Simulation summary

| crystal | system | method | remark | result |
|---|---|---|---|---|
| [Ta(C₂H₃O₂)(OH)₄(H₂O)](aq) | octahedral, singlet, ligand bound by 1 carboxyl O; ligand, in any protonation state: acetate | B3LYP-D4/C-PCM with no outer waters | - | highest harmonic wavenumber 3830 cm-1 |
| gaseous BI2 | name: boron diiodide | binary-encounter-Bethe (BEB) theory on Hartree-Fock orbitals with an ωB97M-V threshold | not checked against measurements | total electron-impact ionization cross section at 50 eV 12.2 Å²; total electron-impact ionization cross section at 70 eV 12.0 Å²; total electron-impact ionization cross section at 100 eV 11.0 Å²; total electron-impact ionization cross section at 200 eV 7.94 Å²; total electron-impact ionization cross section at 500 eV 4.34 Å²; total electron-impact ionization cross section at 1000 eV 2.56 Å² |
| AlN | B at the Al position (BAl) | r²SCAN | - | Bader charge of the B atom (defect charge 0) 2.19 e |
| electron-attachment-induced cleavage of vapor-phase SiCl₃(NSi₂H₆) into neutral SiCl₂(NSi₂H₆) and the atomic chlorine anion | - | ωB97M-V//ωB97X-D3(BJ) | not checked against measurements | thermochemical threshold energy at 0 K 1.28 eV |